Formula  Symmetry  Case  Method  Result
Pd6PtCo7  P4/mmm  under an applied pressure of 8 GPa  vdW-DF2  D(E) averaged from about 0.4 eV below to about 0.4 eV above EF 1.142 states/eV per atom; spin polarisation of the electronic states near the Fermi level -73.77 %; maximum site-projected spin moment 1.804 μB
Ni2FeMo  Pmmm  biaxial ε∥ = +3%, (001) plane  GGA-PBEsol  D(E) averaged from about 0.4 eV below to about 0.4 eV above EF 1.018 states/eV per atom; maximum site-projected spin moment 2.292 μB; energy difference ΔE with respect to the unstrained lattice 29.08 meV/atom; mean biaxial stress (tension positive) 12.96 GPa